Simulation summary

| formula | symmetry | case | theory | result |
|---|---|---|---|---|
| InGeTe₃ | R3̄ | (0001)-plane biaxial strain: -3% | HSE06+D3 | lattice strain Δd/d0 of the (0001) planes 1.611 % |
| AlTiO₃ | Pnma | - | r²SCAN | density 4.558 g cm⁻³; average nearest-neighbor distance 1.913 Å; length of lattice vector a 5.194 Å; cell parameter along the b axis 7.101 Å; unit-cell edge length c 4.854 Å; ⟨d⟩ from the Ti site to its 8 NNs 2.227 Å |